{"compound": "bare W(110)", "system": "(cyclopentadienyl)tris(dimethylamido)hafnium adsorbed on a full inhibitor layer of trimethylamine (bound by NMe3 → C3H8N* + ½ H2; 3.4 per nm²), 1.48 nm² cell", "method": "transition-state theory on r²SCAN+rVV10", "remark": "not checked against measurements; with estimated vibrations", "Arrhenius activation energy of molecular desorption at 250 °C [eV]": 0.66, "log10 of the pre-exponential factor for molecular desorption in s⁻¹ at 250 °C": 19.1, "log10[k_des,mol (s⁻¹)] at 150 °C": 11.3, "log10[k_des,mol (s⁻¹)] at 250 °C": 12.8}
{"compound": "bare TiN(100) surface", "system": "WF6 adsorbed on a full inhibitor layer of acetylacetone (enol) (bound by Hacac → C5H7O2* + ½ H2; 3.4 per nm²), less one molecule per cell,, 1.78 nm² supercell", "method": "transition-state theory on optB88-vdW//r²SCAN+rVV10", "remark": "not checked against measurements; it binds more strongly between the inhibitors; its electronic state is in doubt; the adsorbed precursor is ionized, so this holds only at about one per cell; with estimated vibrations", "Arrhenius activation energy of molecular desorption at 400 °C [eV]": 1.08, "log10[k_des,mol (s⁻¹)] at 250 °C": 5.0, "log10[k_des,mol (s⁻¹)] at 400 °C": 7.4, "log10[k_des,mol (s⁻¹)] at 550 °C": 8.8}
{"compound": "amorphous Al2O3 with 7.2 OH per nm²", "system": "MoO2Cl2 adsorbed on a full inhibitor layer of 1,2,4-triazole (bound by triazole + OH* → C2H2N3* + H2O; 2.7 per nm²), 1.11 nm² cell", "method": "transition-state theory on HSE06-D3(BJ)//r²SCAN+rVV10", "remark": "not checked against measurements; one patch of a glass that a learned potential made; the slab has a lower form; with estimated vibrations", "Arrhenius activation energy of molecular desorption at 400 °C [eV]": 1.25, "log10[k_des,mol (s⁻¹)] at 250 °C": 5.3, "log10[k_des,mol (s⁻¹)] at 400 °C": 8.0, "log10[k_des,mol (s⁻¹)] at 550 °C": 9.6}
{"compound": "amorphous Si3N4 with 4.3 NH2 and 4.3 NH per nm²", "system": "(benzene)(1,3-cyclohexadiene)ruthenium adsorbed on a full inhibitor layer of acetic acid (bound by AcOH + NH2* → C2H3O2* + NH3; 4.3 per nm²), less one molecule per cell,, 1.16 nm² cell", "method": "transition-state theory on r²SCAN+rVV10", "remark": "not checked against measurements; one patch of a glass that a learned potential made; the slab has a lower form; with estimated vibrations", "Arrhenius activation energy of molecular desorption at 250 °C [eV]": 0.76, "log10 of the pre-exponential factor for molecular desorption in s⁻¹ at 250 °C": 17.9, "log10[k_des,mol (s⁻¹)] at 150 °C": 8.9, "log10[k_des,mol (s⁻¹)] at 250 °C": 10.6, "log10[k_des,mol (s⁻¹)] at 350 °C": 11.8}
{"compound": "bare Ru(0001) slab", "system": "bis(ethylcyclopentadienyl)ruthenium adsorbed on a full inhibitor layer of benzotriazole (bound by benzotriazole → C6H5N3*; 1.9 per nm²), 1.57 nm² supercell", "method": "transition-state theory on optB88-vdW//r²SCAN+rVV10", "remark": "not checked against measurements; with estimated vibrations", "Arrhenius activation energy of molecular desorption at 250 °C [eV]": 1.11, "log10[k_des,mol (s⁻¹)] at 150 °C": 5.0, "log10[k_des,mol (s⁻¹)] at 250 °C": 7.6, "log10[k_des,mol (s⁻¹)] at 350 °C": 9.3}
{"compound": "bare Pt(111) slab", "system": "HfCl4 adsorbed on a full inhibitor layer of (dimethylamino)trimethylsilane (bound by SiMe3(NMe2) → SiC5H14N* + ½ H2; 1.8 per nm²), less one molecule per cell,, 1.67 nm² supercell", "method": "transition-state theory on r²SCAN+rVV10", "remark": "not checked against measurements; with estimated vibrations", "Arrhenius activation energy of molecular desorption at 250 °C [eV]": 2.52, "log10 of the pre-exponential factor for molecular desorption in s⁻¹ at 250 °C": 17.2, "log10[k_des,mol (s⁻¹)] at 150 °C": -12.8, "log10[k_des,mol (s⁻¹)] at 250 °C": -7.1, "log10[k_des,mol (s⁻¹)] at 350 °C": -3.2}
{"compound": "amorphous SiO2 with 4.1 OH per nm²", "system": "HfCl4 adsorbed on a full inhibitor layer of acetic acid (bound by AcOH + OH* → C2H3O2* + H2O; 3.4 per nm²), less one molecule per cell,, 1.45 nm² cell", "method": "transition-state theory on rev-vdW-DF2//r²SCAN+rVV10", "remark": "not checked against measurements; one patch of a glass that a learned potential made; the slab has a lower form; with estimated vibrations", "Arrhenius activation energy of molecular desorption at 250 °C [eV]": 1.00, "log10[k_des,mol (s⁻¹)] at 150 °C": 5.7, "log10[k_des,mol (s⁻¹)] at 250 °C": 8.0, "log10[k_des,mol (s⁻¹)] at 350 °C": 9.6}
{"compound": "amorphous HfO2 film surface with an areal OH density of 6.7/nm²", "system": "butyltrihydroxysilane adsorbed, 1.19 nm² supercell", "method": "transition-state theory on ωB97M-V//r²SCAN+rVV10", "remark": "not checked against measurements; one patch of a glass that a learned potential made", "Arrhenius activation energy of molecular desorption at 250 °C [eV]": 1.88, "log10[k_des,mol (s⁻¹)] at 150 °C": -1.9, "log10[k_des,mol (s⁻¹)] at 250 °C": 2.4, "log10[k_des,mol (s⁻¹)] at 350 °C": 5.3, "log10[k_des,mol (s⁻¹)] at 450 °C": 7.4}
{"compound": "amorphous Ta2O5 film surface with an areal OH density of 4.7/nm²", "system": "HfCl4 adsorbed on a full inhibitor layer of acetylacetone (enol) (bound by Hacac + OH* → C5H7O2* + H2O; 3.1 per nm²), less one molecule per cell,, 1.27 nm² supercell", "method": "transition-state theory on rev-vdW-DF2//r²SCAN+rVV10", "remark": "not checked against measurements; one patch of a glass that a learned potential made; the slab has a lower form; with estimated vibrations", "Arrhenius activation energy of molecular desorption at 250 °C [eV]": 2.25, "log10[k_des,mol (s⁻¹)] at 150 °C": -9.3, "log10[k_des,mol (s⁻¹)] at 250 °C": -4.2, "log10[k_des,mol (s⁻¹)] at 350 °C": -0.7}
{"compound": "hydroxylated monoclinic ZrO2(-111), with 4.5 bridging OH per nm²", "system": "H2O adsorbed on a full inhibitor layer of aniline (bound by aniline + OH* → C6H6N* + H2O; 2.3 per nm²), 1.33 nm² cell", "method": "transition-state theory on r²SCAN+rVV10", "remark": "this method missed its lab check on layers' densities and losses", "Arrhenius activation energy of molecular desorption at 250 °C [eV]": 0.88, "log10 of the pre-exponential factor for molecular desorption in s⁻¹ at 250 °C": 16.2, "log10[k_des,mol (s⁻¹)] at 150 °C": 5.8, "log10[k_des,mol (s⁻¹)] at 250 °C": 7.8, "log10[k_des,mol (s⁻¹)] at 350 °C": 9.1, "log10[k_des,mol (s⁻¹)] at 450 °C": 10.1}
{"compound": "bare Co(0001) slab", "system": "bis(ethylcyclopentadienyl)ruthenium adsorbed on a full inhibitor layer of bis(dimethylamino)dimethylsilane (bound by SiMe2(NMe2)2 → SiC6H17N2* + ½ H2; 0.7 per nm²), 1.47 nm² supercell", "method": "transition-state theory on r²SCAN+rVV10", "remark": "not checked against measurements; the inhibitors move aside, over an unknown barrier; with estimated vibrations", "Arrhenius activation energy of molecular desorption at 250 °C [eV]": 0.63, "log10 of the pre-exponential factor for molecular desorption in s⁻¹ at 250 °C": 18.2, "log10[k_des,mol (s⁻¹)] at 150 °C": 10.7, "log10[k_des,mol (s⁻¹)] at 250 °C": 12.1, "log10[k_des,mol (s⁻¹)] at 350 °C": 13.1}
{"compound": "bare CoSi2(111) with the surface stacking sequence Si/Co/Si", "system": "butanethiol adsorbed, 1.10 nm² supercell", "method": "transition-state theory on optB88-vdW//r²SCAN+rVV10", "remark": "not checked against measurements", "Arrhenius activation energy of molecular desorption at 250 °C [eV]": 1.00, "log10[k_des,mol (s⁻¹)] at 150 °C": 5.9, "log10[k_des,mol (s⁻¹)] at 250 °C": 8.2, "log10[k_des,mol (s⁻¹)] at 350 °C": 9.7, "log10[k_des,mol (s⁻¹)] at 450 °C": 10.8}
{"compound": "bare Cu(111) slab", "system": "MoO2Cl2 adsorbed on a full inhibitor layer of pyridine (bound by pyridine → C5H4N* + ½ H2; 4.7 per nm²), less one molecule per cell,, 1.48 nm² supercell", "method": "transition-state theory on r²SCAN+rVV10", "remark": "not checked against measurements; the inhibitors move aside, over an unknown barrier; with estimated vibrations", "Arrhenius activation energy of molecular desorption at 400 °C [eV]": 1.58, "log10 of the pre-exponential factor for molecular desorption in s⁻¹ at 400 °C": 17.4, "log10[k_des,mol (s⁻¹)] at 250 °C": 2.2, "log10[k_des,mol (s⁻¹)] at 400 °C": 5.6, "log10[k_des,mol (s⁻¹)] at 550 °C": 7.7}
{"compound": "bare Mo(110)", "system": "HfCl4 adsorbed on a full inhibitor layer of (dimethylamino)trimethylsilane (bound by SiMe3(NMe2) → SiC5H14N* + ½ H2; 2.0 per nm²), less one molecule per cell,, 1.54 nm² cell", "method": "transition-state theory on rev-vdW-DF2//r²SCAN+rVV10", "remark": "not checked against measurements; with estimated vibrations", "Arrhenius activation energy of molecular desorption at 250 °C [eV]": 2.98, "log10[k_des,mol (s⁻¹)] at 150 °C": -18.4, "log10[k_des,mol (s⁻¹)] at 250 °C": -11.6, "log10[k_des,mol (s⁻¹)] at 350 °C": -7.0}